Relaxed structures from a DFT study of these cases:
- Al on Si's site with added H near the interface of nitrided SiO2 on the polar faces of 4H-SiC
- Al on Si's site near the interface of nitrided SiO2 on the polar faces of 4H-SiC

They can include metastable forms and reference structures, such as a clean host or a free molecule. Learned potentials proposed many of the starting structures, and made any amorphous part.

A periodic cell (AlC83H4N13O62Si121, charge +1, net moment 1 μB), relaxed in r2SCAN:
284
Lattice="11.0972 0 0 -0.4268 11.089 0 -0.4669 -0.38 26.8402" pbc="T T T"
C 7.98 0.707 0.541
C 2.02 2.064 0.72
C 3.278 7.289 0.704
C 0.202 7.954 0.68
C 10.124 2.945 0.799
C 6.335 6.52 0.75
N 4.995 1.384 0.931
C 1.209 5.062 0.874
N 8.367 8.793 0.884
N 5.397 9.572 0.868
N 2.442 10.255 0.947
N 10.538 10.978 0.898
N 7.084 3.613 0.967
N 4.182 4.287 0.984
N 9.242 5.831 1.005
Si 7.096 10.014 1.248
Si 9.721 1.141 1.303
Si 6.676 1.907 1.342
Si 5.021 7.857 1.275
Si 1.985 8.556 1.329
Si 10.039 9.295 1.288
Si 1.569 0.329 1.358
Si 3.748 2.592 1.36
Si 0.757 3.335 1.425
Si 8.767 4.142 1.419
Si 5.835 4.784 1.428
Si 2.935 5.513 1.44
Si 8.041 7.084 1.397
Si 4.131 10.761 1.359
Si -0.167 6.259 1.458
C 9.676 1.139 3.211
C 6.706 1.86 3.236
C 4.984 7.776 3.196
C 1.986 8.5 3.229
C 10.118 9.248 3.206
C 7.121 10.035 3.183
C 1.571 0.383 3.254
C 3.707 2.592 3.276
C 0.735 3.337 3.308
C 8.818 4.095 3.289
C 5.848 4.837 3.298
C 2.869 5.55 3.33
C -0.129 6.299 3.312
C 7.971 7.066 3.274
C 4.136 10.736 3.25
Si 8.829 10.493 3.841
Si 6.271 0.145 3.875
Si 3.281 0.863 3.89
Si 0.287 1.602 3.882
Si 8.402 2.36 3.881
Si 5.435 3.097 3.883
Si 2.44 3.806 3.902
Si 10.525 4.579 3.903
Si 7.548 5.341 3.912
Si 4.58 6.07 3.905
Si 1.577 6.796 3.908
Si 9.679 7.551 3.899
Si 6.691 8.306 3.855
Si 3.703 9.01 3.861
Si 0.713 9.742 3.871
C 6.272 0.147 5.781
C 3.289 0.877 5.789
C 0.29 1.618 5.778
C 8.414 2.363 5.779
C 5.467 3.11 5.769
C 2.437 3.878 5.845
C 10.502 4.61 5.776
C 7.542 5.345 5.795
C 4.58 6.082 5.793
C 1.571 6.816 5.798
C 9.676 7.557 5.786
C 6.689 8.297 5.767
C 3.704 9.012 5.773
C 0.718 9.752 5.768
C 8.829 10.491 5.752
Si 1.573 0.377 6.424
Si 9.677 1.112 6.398
Si 6.726 1.859 6.419
Si 3.853 2.531 6.421
Si 0.582 3.35 6.406
Si 8.799 4.104 6.403
Si 5.851 4.847 6.426
Si 2.882 5.647 6.425
Si -0.147 6.334 6.409
Si 7.97 7.068 6.415
Si 4.995 7.803 6.42
Si 1.998 8.536 6.426
Si 10.109 9.273 6.412
Si 7.124 10.008 6.406
Si 4.144 10.726 6.42
H 2.381 3.495 6.891
C 1.56 0.3 8.281
C 9.688 1.114 8.278
C 6.716 1.866 8.308
C 3.804 2.633 8.273
C 0.657 3.415 8.258
C 8.8 4.107 8.275
C 5.848 4.846 8.31
C 2.87 5.57 8.296
C -0.151 6.342 8.283
C 7.971 7.06 8.308
C 4.988 7.788 8.312
C 2.006 8.509 8.324
C 10.099 9.267 8.306
C 7.121 10.003 8.302
C 4.135 10.734 8.316
Si -0.117 -0.109 8.935
Si 7.989 0.634 8.937
Si 5.004 1.374 8.944
Al 2.008 2.094 8.89
Si 10.066 2.86 8.854
Si 7.117 3.603 8.933
Si 4.157 4.335 8.944
Si 1.134 5.126 8.871
Si 9.253 5.822 8.925
Si 6.27 6.562 8.946
Si 0.283 8.044 8.948
Si 8.404 8.78 8.941
Si 3.285 7.288 8.962
Si 5.416 9.505 8.952
Si 2.419 10.237 8.957
C 10.074 2.843 10.714
C 1.159 5.119 10.745
C -0.108 -0.096 10.849
C 7.989 0.636 10.835
C 4.994 1.368 10.843
C 7.131 3.601 10.829
C 9.268 5.809 10.829
C 6.274 6.55 10.843
C 8.414 8.783 10.837
C 2.04 2.076 10.904
C 4.148 4.33 10.859
C 3.28 7.274 10.867
C 0.28 8.028 10.86
C 5.415 9.488 10.854
C 2.426 10.232 10.876
Si 0.698 3.369 11.102
Si 9.71 1.139 11.438
Si 8.852 4.074 11.426
Si 7.987 7.055 11.441
Si 1.587 0.373 11.542
Si 6.704 1.875 11.45
Si 3.728 2.608 11.499
Si 5.866 4.827 11.485
Si 2.85 5.544 11.489
Si -0.127 6.294 11.476
Si 4.988 7.755 11.502
Si 1.986 8.497 11.498
Si 10.117 9.283 11.485
Si 7.121 10.001 11.464
Si 4.142 10.727 11.476
C 0.808 3.262 12.861
C 9.739 1.163 13.336
C 6.703 1.881 13.32
C 8.916 4.043 13.344
C 8.006 7.055 13.306
C 3.727 2.603 13.405
C 5.919 4.827 13.4
C 2.837 5.497 13.427
C -0.113 6.244 13.431
C 4.976 7.719 13.425
C 1.976 8.474 13.383
C 10.122 9.304 13.396
C 7.12 10.005 13.352
C 4.149 10.708 13.368
C 1.609 0.388 13.53
Si 0.372 1.791 13.895
Si 8.423 2.35 13.933
Si 2.265 3.729 13.888
Si -0.382 4.4 13.858
Si 7.673 5.33 13.929
Si 3.692 8.977 13.945
Si 6.27 0.156 13.964
Si 3.354 0.876 14.039
Si 5.454 3.124 14.018
Si 9.68 7.579 13.967
Si 6.707 8.26 13.985
Si 8.814 10.544 13.958
Si 4.566 5.959 14.066
Si 1.582 6.724 14.093
Si 0.727 9.722 14.099
C 0.738 3.301 15.119
O 7.972 5.434 15.54
H 6.722 8.25 15.465
O 8.415 2.191 15.572
O 3.494 8.938 15.567
O 8.574 10.739 15.592
N 6.322 0.41 15.705
O 3.659 0.967 15.66
O 4.555 5.668 15.703
N 9.517 7.761 15.676
N 5.406 3.102 15.774
N 0.744 9.411 15.84
N 1.645 6.782 15.869
Si 7.944 0.756 16.212
H 0.647 3.335 16.205
Si 5.081 1.464 16.321
Si 2.146 8.424 16.314
Si 9.005 6.301 16.44
O 10.383 5.424 16.686
Si -0.617 8.762 16.719
Si 5.024 4.494 16.751
Si 0.627 6.241 17.191
O 6.135 5.177 17.721
O 0.034 7.664 17.735
O 7.937 0.875 17.788
O 3.923 3.925 17.838
O 8.25 6.749 17.764
O 2.604 8.396 17.837
O 9.759 9.674 17.842
O 4.931 1.519 17.935
Si 6.892 6.349 18.537
O 1.17 5.639 18.616
O 5.985 7.683 18.687
O 0.297 0.631 18.826
Si 4.006 2.588 18.77
O 2.528 1.975 18.97
Si 10.019 10.46 19.23
Si 7.633 0.386 19.293
O 6.039 10.342 19.329
Si 2.484 8.839 19.374
O 2.09 10.406 19.377
Si 1.736 0.724 19.575
Si 5.554 8.835 19.746
O 9.015 -0.242 19.804
O 7.444 5.809 19.947
Si 0.694 6.362 20.036
O 3.966 8.762 20.002
O 10.152 6.207 20.124
O 1.444 7.821 20.103
O 7.416 1.734 20.153
O 4.629 2.82 20.232
O -0.369 9.793 20.566
Si 8.813 5.518 20.763
O 8.932 3.891 20.878
O 6.248 8.443 21.145
O 1.427 0.848 21.174
Si 7.924 2.709 21.357
O 1.204 5.635 21.397
Si 5.13 2.616 21.753
Si 0.215 10.66 21.834
O 6.552 3.378 21.924
O 5.426 1.068 22.154
O 8.577 6.141 22.226
O 7.592 10.431 22.166
O 8.662 1.837 22.511
Si 6.61 9.205 22.507
O 10.531 0.035 22.777
O 3.986 3.119 22.764
O 1.264 9.893 22.806
Si 8.977 0.326 23.005
Si 1.296 5.771 23
O 5.305 9.801 23.247
Si 5.275 0.229 23.53
Si 7.727 6.613 23.494
O 2.351 6.91 23.452
O 7.342 8.168 23.464
O 1.827 4.365 23.566
O 6.389 5.714 23.662
O -0.099 6.126 23.728
O 3.717 0.212 23.884
Si 3.186 3.66 24.047
Si 2.032 10.347 24.166
O 8.63 0.013 24.576
O 4.583 7.319 24.721
O 6.138 0.863 24.772
O 4.199 4.68 24.793
Si 5.295 5.863 24.829
O 8.63 6.526 24.814
Si 2.983 7.515 24.801
O 2.555 9.046 24.951
O 1.503 0.126 25.134
O 2.654 2.53 25.082
Si 10.124 6.052 25.087
O -0.055 2.157 25.209
O 8.265 2.372 25.352
Si 7.599 0.867 25.502
O 9.989 4.471 25.468
Si 1.422 1.65 25.677
Si 9.733 2.913 25.814
O 2.517 6.686 26.133
O -0.29 7.148 26.114
O 6.137 5.86 26.206
H 0.795 4.688 26.624

A periodic cell (AlC83H4N13O62Si121, charge +1, net moment 1 μB), relaxed in r2SCAN:
284
Lattice="11.0972 0 0 -0.4268 11.089 0 -0.4669 -0.38 26.8402" pbc="T T T"
C 7.98 0.711 0.544
C 2.019 2.068 0.715
C 3.28 7.298 0.692
C 0.203 7.961 0.679
C 10.122 2.949 0.793
C 6.335 6.525 0.752
N 4.997 1.387 0.925
C 1.208 5.068 0.861
N 8.367 8.798 0.887
N 5.398 9.577 0.869
N 2.443 10.261 0.945
N 10.537 10.982 0.899
N 7.083 3.617 0.965
N 4.183 4.293 0.973
N 9.242 5.835 1.002
Si 9.722 1.146 1.303
Si 6.673 1.911 1.344
Si 5.021 7.863 1.275
Si 1.987 8.561 1.327
Si 10.04 9.3 1.288
Si 7.097 10.019 1.25
Si 1.571 0.335 1.358
Si 3.749 2.597 1.358
Si 0.756 3.341 1.419
Si 8.765 4.146 1.416
Si 5.832 4.787 1.428
Si 2.937 5.524 1.421
Si 8.042 7.088 1.397
Si 4.132 10.768 1.36
Si -0.165 6.263 1.452
C 9.677 1.144 3.213
C 6.703 1.866 3.24
C 4.986 7.783 3.197
C 1.986 8.507 3.229
C 10.119 9.251 3.209
C 7.122 10.039 3.186
C 1.572 0.388 3.253
C 3.706 2.6 3.261
C 0.735 3.346 3.293
C 8.816 4.099 3.286
C 5.846 4.839 3.298
C 2.874 5.573 3.293
C -0.127 6.305 3.305
C 7.973 7.069 3.276
C 4.135 10.744 3.253
Si 8.83 10.497 3.841
Si 6.27 0.15 3.875
Si 3.281 0.879 3.893
Si 0.292 1.611 3.877
Si 8.399 2.364 3.879
Si 5.421 3.1 3.892
Si 2.449 3.839 3.904
Si 10.527 4.582 3.89
Si 7.545 5.342 3.91
Si 4.575 6.074 3.899
Si 1.584 6.797 3.899
Si 9.682 7.552 3.897
Si 6.691 8.308 3.854
Si 3.704 9.016 3.86
Si 0.715 9.747 3.869
C 6.271 0.146 5.784
C 3.286 0.883 5.797
C 0.294 1.621 5.781
C 8.406 2.362 5.78
C 5.429 3.105 5.783
C 2.435 3.843 5.8
C 10.513 4.604 5.765
C 7.543 5.34 5.795
C 4.57 6.073 5.793
C 1.58 6.797 5.796
C 9.68 7.551 5.79
C 6.687 8.293 5.769
C 3.705 9.012 5.775
C 0.721 9.744 5.772
C 8.831 10.491 5.756
Si 0.692 3.384 6.314
Si 1.582 0.374 6.405
Si 9.681 1.119 6.388
Si 6.702 1.868 6.409
Si 3.729 2.609 6.415
Si 8.809 4.1 6.387
Si 5.843 4.836 6.415
Si 2.869 5.571 6.408
Si -0.138 6.319 6.394
Si 7.971 7.062 6.409
Si 4.988 7.793 6.413
Si 2.003 8.519 6.415
Si 10.112 9.268 6.407
Si 7.123 10.006 6.402
Si 4.138 10.736 6.413
H 0.842 2.328 8.156
C 0.587 3.399 8.215
C 1.572 0.302 8.285
C 9.692 1.108 8.281
C 6.73 1.862 8.308
C 3.844 2.641 8.282
C 8.777 4.114 8.272
C 5.848 4.848 8.311
C 2.878 5.549 8.3
C -0.135 6.293 8.284
C 7.978 7.056 8.309
C 4.99 7.78 8.313
C 2.009 8.492 8.323
C 10.11 9.254 8.309
C 7.125 9.996 8.304
C 4.14 10.731 8.32
Si -0.11 -0.119 8.943
Si 7.991 0.623 8.934
Si 5.036 1.37 8.938
Si 9.987 2.862 8.863
Si 7.104 3.605 8.931
Si 1.175 5.103 8.89
Si 9.254 5.816 8.925
Si 6.275 6.558 8.944
Si 0.291 8.018 8.946
Si 8.409 8.774 8.939
Si 5.419 9.497 8.949
Al 2.244 1.964 9.031
Si 4.168 4.334 8.952
Si 3.291 7.272 8.957
Si 2.429 10.21 8.955
C 10.074 2.838 10.72
C 7.991 0.629 10.837
C 4.997 1.363 10.849
C 7.133 3.596 10.833
C 1.165 5.1 10.758
C 9.27 5.802 10.833
C 6.278 6.545 10.846
C 8.417 8.778 10.84
C -0.103 -0.102 10.857
C 2.042 2.074 10.949
C 4.154 4.325 10.873
C 3.283 7.264 10.87
C 0.284 8.016 10.861
C 5.417 9.481 10.856
C 2.428 10.224 10.881
Si 0.697 3.356 11.126
Si 9.709 1.129 11.442
Si 8.849 4.072 11.433
Si 7.989 7.05 11.443
Si 6.708 1.87 11.455
Si 3.743 2.607 11.527
Si 5.871 4.824 11.492
Si 2.859 5.537 11.5
Si -0.126 6.285 11.479
Si 4.991 7.749 11.503
Si 1.99 8.486 11.501
Si 10.12 9.273 11.487
Si 7.123 9.994 11.466
Si 4.147 10.72 11.48
Si 1.589 0.359 11.562
C 0.799 3.263 12.892
C 9.74 1.157 13.34
C 6.705 1.876 13.325
C 8.008 7.05 13.309
C 3.731 2.599 13.425
C 8.915 4.039 13.352
C 5.921 4.823 13.408
C 2.839 5.492 13.437
C -0.112 6.24 13.437
C 4.978 7.713 13.428
C 1.978 8.468 13.386
C 10.125 9.299 13.399
C 7.121 10 13.355
C 4.151 10.702 13.374
C 1.611 0.38 13.543
Si 0.37 1.777 13.908
Si 8.425 2.344 13.939
Si 2.272 3.727 13.904
Si -0.394 4.407 13.871
Si 7.672 5.329 13.936
Si 3.694 8.971 13.95
Si 6.272 0.151 13.97
Si 5.461 3.121 14.031
Si 9.679 7.577 13.971
Si 6.708 8.256 13.988
Si 8.814 10.537 13.962
Si 3.359 0.869 14.052
Si 4.569 5.955 14.074
Si 1.584 6.72 14.101
Si 0.729 9.713 14.106
C 0.739 3.292 15.125
O 7.973 5.432 15.546
H 6.724 8.245 15.469
O 8.421 2.185 15.576
O 3.495 8.932 15.571
O 8.577 10.734 15.595
N 6.326 0.406 15.711
O 3.664 0.96 15.671
O 4.557 5.664 15.709
N 9.518 7.758 15.68
N 5.415 3.098 15.785
N 0.746 9.405 15.846
N 1.645 6.777 15.874
Si 7.949 0.751 16.218
H 0.631 3.336 16.21
Si 5.087 1.459 16.332
Si 2.148 8.419 16.321
Si 9.005 6.3 16.447
O 10.383 5.421 16.687
Si -0.617 8.759 16.725
Si 5.029 4.491 16.761
Si 0.627 6.238 17.198
O 6.137 5.178 17.729
O 0.033 7.66 17.739
O 7.94 0.874 17.792
O 3.923 3.922 17.84
O 8.248 6.751 17.767
O 2.606 8.39 17.843
O 9.758 9.671 17.845
O 4.935 1.517 17.944
Si 6.891 6.352 18.544
O 1.17 5.636 18.62
O 5.982 7.685 18.688
O 0.293 0.631 18.823
Si 4.005 2.586 18.775
O 2.526 1.971 18.962
Si 10.017 10.46 19.233
Si 7.631 0.387 19.299
O 6.036 10.345 19.328
Si 2.483 8.838 19.379
O 2.086 10.405 19.371
Si 1.732 0.723 19.572
Si 5.553 8.839 19.749
O 9.012 -0.246 19.805
O 7.444 5.814 19.953
Si 0.693 6.36 20.042
O 3.964 8.766 20.005
O 10.152 6.208 20.124
O 1.442 7.82 20.105
O 7.417 1.737 20.153
O 4.623 2.822 20.236
O -0.369 9.795 20.567
Si 8.814 5.521 20.769
O 8.932 3.893 20.878
O 6.249 8.447 21.145
O 1.425 0.851 21.17
Si 7.922 2.712 21.359
O 1.202 5.633 21.4
Si 5.128 2.623 21.757
Si 0.213 10.665 21.835
O 6.55 3.388 21.918
O 5.433 1.076 22.154
O 8.58 6.146 22.23
O 7.591 10.434 22.167
O 8.656 1.84 22.512
Si 6.607 9.209 22.509
O 10.528 0.042 22.774
O 3.984 3.126 22.765
O 1.264 9.898 22.803
Si 8.974 0.329 23.009
Si 1.297 5.779 23.004
O 5.301 9.807 23.243
O 2.35 6.923 23.442
Si 5.274 0.236 23.53
Si 7.728 6.617 23.498
O 7.337 8.171 23.464
O 1.83 4.375 23.572
O 6.395 5.712 23.664
O -0.099 6.134 23.729
O 3.715 0.226 23.872
Si 3.187 3.665 24.052
Si 2.034 10.357 24.162
O 8.628 0.014 24.577
O 4.588 7.323 24.703
O 6.137 0.864 24.773
O 4.202 4.683 24.793
Si 5.297 5.867 24.829
O 8.632 6.538 24.816
Si 2.99 7.526 24.789
O 2.569 9.06 24.941
O 1.501 0.132 25.128
O 2.653 2.533 25.079
Si 10.125 6.057 25.088
O -0.057 2.162 25.204
O 8.263 2.374 25.346
Si 7.598 0.87 25.506
O 9.982 4.475 25.459
Si 1.419 1.655 25.676
Si 9.73 2.917 25.811
O 2.521 6.702 26.119
O -0.288 7.155 26.112
O 6.136 5.871 26.206
H 0.788 4.69 26.611

A periodic cell (AlC83H4N13O62Si121, charge +2), relaxed in r2SCAN:
284
Lattice="11.0972 0 0 -0.4268 11.089 0 -0.4669 -0.38 26.8402" pbc="T T T"
C 7.977 0.718 0.555
C 2.016 2.075 0.733
C 3.274 7.297 0.703
C 0.199 7.964 0.678
C 10.121 2.957 0.811
C 6.328 6.532 0.756
N 4.992 1.399 0.944
C 1.204 5.073 0.887
N 8.363 8.807 0.893
N 5.392 9.586 0.878
N 10.535 10.992 0.911
N 7.082 3.627 0.979
N 4.178 4.3 0.996
N 9.238 5.843 1.012
N 2.439 10.27 0.959
Si 9.719 1.154 1.314
Si 5.015 7.87 1.277
Si 1.981 8.568 1.327
Si 10.036 9.308 1.29
Si 7.093 10.028 1.255
Si 1.565 0.342 1.371
Si 6.673 1.921 1.351
Si 3.744 2.605 1.369
Si 0.753 3.347 1.437
Si 8.764 4.156 1.427
Si 5.831 4.797 1.438
Si 2.93 5.525 1.447
Si 8.037 7.097 1.399
Si 4.127 10.776 1.367
Si -0.171 6.271 1.463
C 9.674 1.156 3.226
C 6.701 1.878 3.25
C 4.979 7.792 3.203
C 1.981 8.517 3.235
C 10.116 9.264 3.214
C 7.117 10.052 3.192
C 1.567 0.4 3.269
C 3.703 2.607 3.291
C 0.733 3.354 3.325
C 8.815 4.112 3.301
C 5.843 4.851 3.311
C 2.864 5.566 3.342
C -0.134 6.315 3.321
C 7.966 7.082 3.279
C 4.132 10.754 3.262
Si 8.826 10.51 3.847
Si 6.268 0.162 3.881
Si 3.277 0.88 3.902
Si 0.285 1.619 3.898
Si 8.398 2.377 3.89
Si 5.427 3.112 3.897
Si 2.439 3.823 3.912
Si 10.522 4.595 3.915
Si 7.544 5.358 3.917
Si 4.576 6.087 3.911
Si 1.572 6.814 3.912
Si 9.674 7.569 3.901
Si 6.686 8.322 3.857
Si 3.698 9.026 3.864
Si 0.71 9.761 3.881
C 6.268 0.167 5.791
C 3.283 0.892 5.807
C 0.288 1.639 5.802
C 8.409 2.384 5.792
C 5.451 3.126 5.792
C 10.5 4.628 5.795
C 7.535 5.365 5.802
C 4.573 6.1 5.803
C 1.564 6.839 5.806
C 9.67 7.58 5.792
C 6.684 8.316 5.772
C 3.7 9.03 5.78
C 0.716 9.78 5.787
C 8.825 10.513 5.763
C 2.418 3.895 5.871
Si 9.674 1.135 6.406
Si 6.72 1.88 6.426
Si 3.84 2.536 6.449
Si 0.589 3.371 6.427
Si 8.792 4.127 6.405
Si 5.844 4.864 6.431
Si 2.872 5.67 6.427
Si -0.155 6.358 6.409
Si 7.965 7.089 6.414
Si 4.991 7.823 6.419
Si 1.993 8.56 6.428
Si 10.106 9.296 6.416
Si 7.121 10.028 6.407
Si 4.143 10.742 6.425
Si 1.572 0.405 6.452
H 2.427 3.539 6.928
C 1.568 0.351 8.327
C 9.686 1.141 8.294
C 6.713 1.891 8.321
C 3.777 2.642 8.319
C 0.644 3.446 8.302
C 8.787 4.138 8.281
C 5.842 4.864 8.321
C 2.864 5.593 8.306
C -0.163 6.376 8.287
C 7.966 7.084 8.314
C 4.986 7.81 8.313
C 2.002 8.536 8.33
C 10.099 9.297 8.315
C 7.12 10.026 8.306
C 4.137 10.754 8.327
Si -0.114 -0.08 8.945
Si 7.985 0.654 8.937
Si 10.04 2.893 8.856
Si 7.115 3.628 8.945
Si 4.153 4.351 8.948
Si 1.121 5.17 8.866
Si 9.245 5.85 8.926
Si 6.264 6.583 8.942
Si 0.279 8.073 8.949
Si 8.403 8.806 8.937
Si 5.008 1.39 8.954
Al 1.981 2.139 8.999
Si 3.286 7.315 8.953
Si 5.418 9.524 8.953
Si 2.423 10.26 8.962
C 10.023 2.885 10.729
C 7.998 0.653 10.835
C 1.14 5.19 10.751
C 9.26 5.841 10.842
C 6.269 6.567 10.84
C 8.418 8.809 10.835
C -0.096 -0.065 10.862
C 5.023 1.374 10.854
C 7.137 3.627 10.857
C 4.143 4.338 10.86
C 3.286 7.291 10.856
C 0.28 8.058 10.869
C 5.426 9.501 10.859
C 2.448 10.236 10.883
Si 0.586 3.5 11.062
C 2.013 2.125 11.156
Si 9.706 1.16 11.433
Si 7.975 7.087 11.428
Si 6.73 1.892 11.464
Si 3.801 2.609 11.529
Si 8.846 4.128 11.475
Si 5.857 4.847 11.479
Si 2.859 5.57 11.462
Si -0.151 6.338 11.494
Si 4.99 7.771 11.498
Si 1.997 8.506 11.491
Si 10.117 9.312 11.478
Si 7.13 10.022 11.464
Si 4.164 10.735 11.487
Si 1.611 0.328 11.576
C 1.306 2.8 12.464
C 9.764 1.202 13.317
C 6.756 1.898 13.335
C 7.987 7.086 13.289
C 3.82 2.593 13.433
C 8.934 4.109 13.442
C 5.902 4.836 13.387
C 2.834 5.495 13.369
C 4.975 7.721 13.424
C 1.993 8.47 13.377
C 10.131 9.337 13.388
C 7.143 10.027 13.354
C 4.182 10.71 13.381
C -0.132 6.296 13.455
C 1.646 0.332 13.575
Si 0.431 1.773 13.735
Si 2.326 3.703 13.716
Si 7.61 5.375 13.905
Si 9.645 7.641 13.942
Si 3.707 8.982 13.946
Si 6.304 0.173 13.974
Si 8.463 2.377 13.964
Si 5.508 3.126 14.043
Si 1.599 6.727 14.041
Si 6.697 8.289 13.982
Si 8.837 10.578 13.954
Si 3.394 0.868 14.062
Si 4.554 5.955 14.057
Si 0.738 9.694 14.111
Si 10.538 4.675 14.314
C 0.745 3.363 14.812
O 7.819 5.506 15.53
H 6.699 8.277 15.462
O 8.471 2.201 15.6
N 9.412 7.814 15.649
O 3.492 8.93 15.57
O 8.622 10.758 15.591
N 6.366 0.418 15.713
O 3.697 0.968 15.681
O 4.524 5.638 15.689
N 5.459 3.103 15.793
N 1.675 6.728 15.814
N 0.729 9.331 15.844
H 0.778 3.285 15.9
Si 7.985 0.76 16.229
O 10.367 5.36 16.181
Si 5.125 1.465 16.337
Si 2.149 8.377 16.284
Si 8.914 6.344 16.358
Si 10.451 8.715 16.71
Si 5.014 4.48 16.756
Si 0.63 6.145 17.057
O -0.113 7.462 17.622
O 6.108 5.181 17.729
O 7.976 0.854 17.804
O 3.91 3.888 17.828
O 8.348 6.566 17.81
O 2.537 8.29 17.811
O 4.978 1.513 17.948
O 9.804 9.589 17.889
O 1.037 5.499 18.503
Si 6.92 6.3 18.556
O 6.097 7.69 18.655
O 0.304 0.574 18.843
Si 4.014 2.554 18.774
O 2.553 1.892 18.944
Si 7.638 0.348 19.301
Si 2.476 8.752 19.347
O 6.025 10.322 19.31
Si 10.029 10.408 19.269
O 2.088 10.319 19.364
Si 1.756 0.654 19.574
Si 5.573 8.805 19.722
O 8.581 10.775 19.805
O 3.976 8.654 19.92
O 7.414 5.763 19.98
Si 0.646 6.261 19.979
O 1.409 7.713 20.009
O 10.116 6.137 20.1
O 7.42 1.687 20.167
O 4.613 2.805 20.239
O -0.358 9.748 20.601
Si 8.791 5.462 20.785
O 8.922 3.841 20.883
O 6.234 8.434 21.138
O 1.466 0.792 21.172
Si 7.913 2.664 21.375
O 1.181 5.58 21.358
Si 5.116 2.591 21.762
O 6.542 3.347 21.923
Si 0.228 10.633 21.86
O 5.407 1.041 22.156
O 8.578 6.099 22.24
O 7.606 10.397 22.182
O 8.648 1.806 22.534
Si 6.604 9.182 22.509
O 10.539 0.035 22.78
O 3.976 3.098 22.769
O 1.266 9.867 22.837
Si 8.981 0.298 23.026
Si 1.283 5.746 22.972
O 5.304 9.783 23.248
O 2.332 6.891 23.431
Si 5.273 0.209 23.541
O 1.82 4.346 23.545
Si 7.723 6.581 23.506
O 7.326 8.13 23.454
O 6.392 5.674 23.677
O -0.105 6.108 23.712
O 3.72 0.188 23.915
Si 3.175 3.646 24.048
Si 2.031 10.328 24.199
O 8.637 -0.005 24.597
O 4.569 7.296 24.689
O 6.146 0.85 24.771
O 4.188 4.663 24.795
Si 5.284 5.846 24.83
O 8.633 6.519 24.821
Si 2.969 7.486 24.788
O 2.542 9.016 24.97
O 2.642 2.522 25.085
Si 10.131 6.048 25.084
O 1.501 0.115 25.158
O -0.063 2.145 25.221
O 8.266 2.367 25.359
Si 7.602 0.862 25.511
O 9.997 4.469 25.474
Si 1.415 1.644 25.689
Si 9.732 2.913 25.823
O 2.523 6.663 26.133
O -0.286 7.149 26.111
O 6.119 5.866 26.212
H 0.792 4.695 26.637
